Calculated properties

- gas-phase reaction Al(C2H5)2Cl → Al(C2H5) + CH3CH2Cl: ωB97M-V//PBE0-D3(BJ) (remark: not checked against measurements) reaction enthalpy at 298 K 321.8 kJ/mol
- freestanding ZrO₂ membrane with (100) faces and 6 cation layers, derived from the monoclinic P21/c polymorph, with 2 × (O added as a peroxide) on each face per 28 Å² cell: r2SCAN+rVV10 (remark: not checked against measurements; the k-mesh can miss a band edge) electron affinity (from the bulk band edge, mean of both faces) 4.98 eV
- unimolecular decomposition of ReH⁻ to Re and H⁻ in vacuum: ωB97M-V//ωB97X-D3(BJ) (remark: not checked against measurements) dissociation energy at 0 K 2.08 eV
- elementary step CH₃CH₂CH₂* → CH₃CH₂CH* + H* on the Si-terminated (210) surface of HfSi (cell with b < c < a): RPBE//rev-vdW-DF2 (remark: not checked against measurements) reaction energy (each species adsorbed separately) -0.10 eV
- second transition state in the aqueous cleavage of the Si-O bond of Si(OSi(OH)3)F2-OSi(OH)3 (a cluster model of SiO2) by HF with H3O⁺, 3 further explicit waters, etchant at 1 mol/L, its parts already together, associative path; at this point: H transfer: ωB97M-V/SMD//B3LYP-D4 Si-O Wiberg bond order (bond to the leaving group) 0.43, intrinsic atomic orbital charge on the central Si 2.04 e, intrinsic atomic orbital charge on the leaving O -0.90 e
- amorphous InGaZnO_x (In/Ga/Zn molar ratio 3/1/1), Zn atom (bonded to 4 O; 3.64 Å from the defect) at an O vacancy holding one H (charge +1; as H on metal; the missing O was bonded to 2 In and 1 Zn; nearest metals In at 1.9 Å, In at 2.2 Å, Zn at 3.0 Å, Ga at 3.2 Å and In at 3.7 Å): r²SCAN (remark: not checked against measurements; a learned potential made the glass; includes a lasting rearrangement of the glass; without the cell's charged background, about 0.2 eV higher per unit of positive charge; with the core hole its sign may differ) initial-state Zn 1s binding-energy shift (relative to its element's mean in the defect-free film) -0.11 eV, initial-state Zn 1s binding-energy shift (relative to the same atom without the defect) -0.01 eV
- gas-phase DEA channel Li(OAc) + e⁻ → Li⁻ + OAc: CCSD(T)//ωB97X-D3(BJ) (remark: not checked against measurements) thermochemical threshold energy at 0 K 4.65 eV
- OH-terminated amorphous HfO₂ (6.7 OH nm⁻²), reaction Hf(NEtMe)4 → HfC12H32N4(H)* (in which the surface's O-H bond parts, with what it took from the surface in brackets; Hf(NEtMe)4 = tetrakis(ethylmethylamido)hafnium) at a full inhibitor layer of bis(dimethylamino)dimethylsilane (bound by SiMe2(NMe2)2 + H* → SiC4H12N* + C2H7N; 1.7 per nm²), less one molecule per cell,, 1.19 nm² cell, gas at 10 Pa: transition-state theory on rev-vdW-DF2//r2SCAN+rVV10 (remark: not checked against measurements; crowded by its periodic images; one patch of a glass that a learned potential made; with estimated vibrations) log10 of the rate constant of the reaction from the adsorbed state in s⁻¹ (250 °C) 9.5